* AgKTe (P4/nmm, No. 129), +0.5% [100] uniaxial strain: HSE03 calculated E_g^dir 1.434 eV
* galena (PbS) (Fm-3m), at 2 GPa: PBEsol (remark: doubtful: the gap is so narrow that the bands may be crossed or inverted) calculated E_g^dir 0.071 eV [experiment: PbS (rocksalt, Fm-3m) at ambient pressure: smallest direct gap = 0.41 eV (300 K, direct)]